According to HSE06, a pair made of an O vacancy and a Ca-for-Al substitution (V$_{\mathrm{O}}$–Ca$_{\mathrm{Al}}$) in corundum (alumina) (charge 0, spin 1/2, about C1 symmetry, nucleus: O with 4 Al at 1.87 to 1.98 Å, 3.28 Å from the atom with the most spin) has a p-projected spin magnetization within the atom's PAW sphere of 0.028 electrons.
According to HSE06, a pair made of a Sn-for-Hf substitution and a Sn-for-Hf substitution (Sn$_{\mathrm{Hf}}$–Sn$_{\mathrm{Hf}}$) in baddeleyite-type hafnium oxide (charge +1, spin 1/2, about C1 symmetry, nucleus: O with 3 Hf at 2.04 to 2.19 Å, 2.65 Å from the atom with the most spin) has a p-projected spin magnetization within the atom's PAW sphere of 0.076 electrons.
At the HSE06 level, Hf on Si's site next to Sn on Si's site in α-quartz SiO2 [P3221] (charge -1, spin 1/2, about C1 symmetry, nucleus: O with 1 Si at 1.59 Å and 1 Sn at 1.99 Å, 1.99 Å from the atom with the most spin) (remark: a lower, rearranged state exists) shows a p-projected spin magnetization within the atom's PAW sphere of 0.044 electrons.